- Se-on-Ge substitutional defect with 3 Ti and 3 Ge neighbours in the amorphous Ti0.50(Si,Ge)0.50 overlayer on Si0.5Ge0.5 (contact sample 2, site 1): PET-MAD (a learned potential, unrelaxed) segregation energy E_seg from the bulk -2.00 eV